With r2SCAN+rVV10, we obtain for the band of the O-H stretch of OH bonded to Si (one mode per cell) at the reacting site before the step O-SiMe3* + GaMe3 → O-GaMe2* + SiMe4 (earlier: SiMe3(NMe2) binds at O-H and loses NMe2 as HNMe2) on α-cristobalite SiO2(101) surface with 4.9 single silanol groups per nm² (1.6 nm² per periodic cell) (remark: such values missed their lab check in r2SCAN+rVV10) an ω_harm of 3783 cm^-1, a ν_anh (Morse estimate) of 3594 cm^-1 and a harmonic wavenumber with deuterium substituted for hydrogen of 2755 cm^-1.